First-principles data

gas-phase reaction SiPh(OMe)3 + NH3 → Si(NH2)(OMe)3 + C6H6; PBE0-D3(BJ) (remark: not checked against measurements); heat of reaction at 298 K (ΔH, negative if exothermic) -54.1 kJ mol⁻¹; reaction entropy at 298 K and 1 bar 11 J/(mol K)
gas-phase reaction BiH2Et → BiH + C2H6; CCSD(T)//PBE0-D3(BJ) (remark: not checked against measurements; spin-orbit coupling is treated only roughly); heat of reaction at 298 K (ΔH, negative if exothermic) -23.9 kJ mol⁻¹
gas-phase formation of WCl$_{4}$I and HCl from WCl$_{5}$ and HI by protonolysis; PBE0-D3(BJ)//ωB97X-D3(BJ) (remark: the same calculation in ωB97M-V missed its lab check on transition metals' reaction enthalpies; strong spin-orbit coupling is left out); heat of reaction ΔH at 298 K -7.1 kJ mol⁻¹
gas-phase reaction Si(CH3)3(OH) → Si(CH3)2(O) + CH4; PBE0-D3(BJ) (remark: not checked against measurements); ΔH$_{rxn}$ at 298 K 170.5 kJ mol⁻¹; reaction entropy at 298 K and 1 bar 138 J/(mol K)